formula; case; functional; remark; result
clean anatase-TiO2(101) slab; "C atom (bonded to 3 H and C; one of 2 alike) of intact adsorbed acetone, coverage 0.86 × 10¹⁴ cm⁻²"; PBEsol ΔSCF on r2SCAN+rVV10 geometries; not checked against measurements; core-level C 1s binding-energy shift relative to C bonded to 3 H and C in gaseous acetone -0.11 eV
bare Si(111), with adatoms and rest atoms (2×2); "C atom (in C2H6Al; bonded to 3 H and Al; one of 2 alike) of reacted AlMe3 (split into C2H6Al (on Si) and CH3 (on Si)), coverage 0.65 per nm²"; HSE06 ΔSCF on r2SCAN+rVV10 geometries; "not checked against measurements; the real surface's full reconstruction is left out; other products may be lower"; C 1s XPS chemical shift vs. gas-phase Al(CH3)3 (its C bonded to 3 H and Al) -1.96 eV
hydroxylated m-ZrO2(-111) slab with 4.5 bridge-bonded OH per nm² of surface; C atom (bonded to 2 H, C and Si) of intact adsorbed (3-aminopropyl)triethoxysilane, coverage 0.75 × 10¹⁴ cm⁻²; HSE06 ΔSCF on r2SCAN+rVV10 geometries; "not checked against measurements; a bond of the surface opens"; core-level C 1s binding-energy shift (relative to C bonded to 2 H, C and Si in gaseous APTES) 0.35 eV
pristine (010) facet of Pnma NiSi (smallest lattice constant b); "C atom (bonded to 2 H, N and C; C-N 1.49 Å, C-C 1.52 Å; one of 2 alike) of intact adsorbed SiH2(NEt2)2, coverage 0.44 × 10¹⁴ cm⁻²"; PBEsol ΔSCF on r2SCAN+rVV10 geometries; "not checked against measurements; the thin slab distorts; the surface is metastable, as it has a lower form"; core-level C 1s binding-energy shift (relative to C bonded to 2 H, N and C in gaseous SiH2(NEt2)2, after adding the adsorbate-free surface's work function) -0.63 eV